Simulation summary

MgAuAg3 (Cmcm) by GGA-PBEsol => mean atomic volume 16.8 Å³/atom
Sr₂IrCdIn (Cm) by GGA-PBEsol => mean atomic volume 27.7 Å³/atom
SrCo2GeP (I4mm) by r²SCAN => mean atomic volume 17.1 Å³/atom
Ga5NPAs3 (Cm) by HSE => mean atomic volume 19.6 Å³/atom